Q: What does PBE give for Al2AsSb (P-4m2)?
A: The E_form is -0.31 eV atom⁻¹.

Q: What does rev-vdW-DF2 give for a sheet of GeSb2Se4 (+1.5% biaxial strain in its plane)?
A: The mean nearest-neighbour distance is 2.796 angstrom, the z_max − z_min of the atomic positions is 10.36 angstrom, the shortest Sb–neighbor distance in the first coordination shell is 2.807 angstrom and the longest Sb–neighbour distance in the first coordination sphere is 3.011 angstrom.

Q: What does PBEsol give for Ge2BiSb3Te8 (Cm) (uniaxial strain ε = +3% along [010])?
A: The longest Sb–neighbour distance in the first coordination sphere is 3.214 angstrom and the average strain perpendicular to the loading direction is -1.346 %.

Q: What does r2SCAN+rVV10 give for InGaZnO4 (R3m) (+0.8% biaxial strain in the (0001) plane) (remark: doubtful)?
A: The hole effective mass (harmonic mean over directions) is 1.206 mₑ.

Q: What does GFN1-xTB (tight binding) give for AlP (R-3m)?
A: The elastic stiffness constant C44 is 25.78 GPa.

Task: estimate the PBE+D3 result for chalcopyrite LiInTe2 (I-42d).
Answer: elastic stiffness constant C13 27.48 GPa, elastic stiffness constant C33 45.55 GPa, elastic stiffness constant C44 18.56 GPa, Poisson's ratio (Hill) 0.320, aggregate compressional wave velocity VP 3.240 km s⁻¹ and S-wave velocity of the polycrystalline material 1.669 km s⁻¹

Q: What does r2SCAN give for VMoN2 (P-6m2) ((0001) in-plane biaxial strain of -1%)?
A: The average volume per atom is 9.2 A^3/atom.

Q: What does PET-OMAD-S (machine-learned potential) give for MgGeN2 (R3m) (pressure: 10 GPa) (remark: without LO-TO splitting)?
A: The ω_max(Γ) is 857 1/cm.